Computed values

the gas-phase dissociative electron attachment e⁻ + SiF2(NiPr2) → SiF(NiPr2) + F⁻
functional: ωB97M-V//ωB97X-D3(BJ)
remark: not checked against measurements
thermochemical reaction threshold ΔE(0 K): 1.01 eV

electron-induced heterolytic cleavage SiH2I2 → SiH2I⁺ + I⁻ in the gas phase
functional: r2SCAN-D4//ωB97X-D3(BJ)
remark: not checked against measurements
thermochemical reaction threshold ΔE(0 K): 7.75 eV